[r²SCAN] La₂RhIr₃Sb₄ in P4̄m2: 5d-projected local density of states at the Fermi level per eV per lanthanum atom = 0.75, 4f-projected local density of states at the Fermi level per eV per lanthanum atom = 0.12, 4d-projected local density of states at the Fermi level per eV per rhodium atom = 0.60, 5d-projected local density of states at the Fermi level per eV per iridium atom = 0.47, 5s-projected local density of states at the Fermi level per eV per antimony atom = 0.051, 5p-projected local density of states at the Fermi level per eV per antimony atom = 0.30